Computed values

Task: estimate the r²SCAN on HSE06 geometries result for a defect pair of a substitutional Ta impurity at the Zr site and a substitutional Sr impurity at the Zr site in m-ZrO₂ (charge 0, spin 1/2, about C1 symmetry, nucleus: Zr with 7 O at 2.04 to 2.24 Å, 3.13 Å from the atom with the most spin) (remark: this charge is never the stable one; the isotropic part lacks core polarization; in a test radical the isotropic part was over 25% off the all-electron value).
Answer: ⁹¹Zr dipolar hyperfine term T (A∥ = a_iso + 2T) 0.23 MHz

Task: estimate the DD-PBE0 on HSE06 geometries result for a defect pair of a Hf-site vacancy and a substitutional W impurity at the Hf site in ordered Hf₀.₅Zr₀.₅O₂ (space group Pc) (polar orthorhombic phase, Hf and Zr in alternate (001) planes, charge -1, spin 1/2, about C1 symmetry, nucleus: Zr with 7 O at 2.03 to 2.30 Å, 4.17 Å from the atom with the most spin) (remark: this charge is never the stable one; the isotropic part lacks core polarization).
Answer: ⁹¹Zr dipolar hyperfine term T (A∥ = a_iso + 2T) -2.98 MHz